DFT results

[MS-PBEl] InAl2BN4 (P-42m), neutral Li interstitial, 64-atom cell: calculated widest DOS gap near the Fermi level EF = 2.281 eV, calculated energy separation between the highest filled and lowest empty states = 0.000 eV
[HSE06] MnHgSe2 (R-3m), (11-20) surface, 10.0 Å film: calculated VBM–CBM gap = 0.00 eV
[DD-r²SCANH] MgCd5Te6 (P-4m2), neutral interstitial Cd (Cd(i)), supercell size: 24 atoms: calculated energy separation between the highest filled and lowest empty states = 0.000 eV
[r²SCAN+SOC] Au5Ga2Ge2 (C2/m), (110) facet, 10.5-Å-thick slab: vacuum work function = 4.59 eV
[PBEsol] GdSi, (010) film, about 8 Å thick: total magnetic moment per atom = 3.67 μB per atom
[vdW-DF3-opt1] Rh3Cu (I4/mmm), neutral missing Cu atom (v(Cu)), supercell size: 32 atoms: density of states within about 0.4 eV of the Fermi energy = 1.244 states/eV per atom
[r²SCAN+rVV10] ZrCoSi (P21/m), Al replacing Si (Al(Si)) (next to 3 Co and 6 Zr), on 1 of 12 sublattice sites (remark: doubtful: the average over energy may be far from the value at the Fermi level itself, and can even change the other way): density of states within about 0.4 eV of the Fermi energy = 0.643 states/eV per atom
[mBEEF] In2GaP2Sb (Imm2), (010) facet, 6.3-Å-thick slab: electron affinity χ = 4.37 eV